Simulation summary

formula, space group, functional, result, experiment
CdAs2, "I4122, #98", DD-RSH-CAM, calculated widest gap near the Fermi level 0.921 eV; calculated gap between filled and empty levels 0.921 eV, "band gap = 1.0 eV (approximate value, crystalline)"
Sc3Ni3Li2ZnAl3, "Imm2, #44", r2SCAN, bulk modulus 102 GPa, -